Computed values

We ran r2SCAN+rVV10 on Mg4PtAu3Ga2 [C2] (remark: doubtful: it includes the strain energy of another functional's geometry) and found that its heat of formation is -0.53 eV/atom.

When Al2AuCu9 [P-3m1] is calculated with EAM (force field), the volume is 13.3 Å³/atom.

When Mg3Rh2Ir [Cmmm] is calculated with PET-OMat-S (machine-learned potential), the B0 is 121 GPa.

We ran rev-vdW-DF2 on Li2SnSSe2 [Imm2] and found that its direction-averaged hole mass mh (harmonic mean) is 0.927 m₀.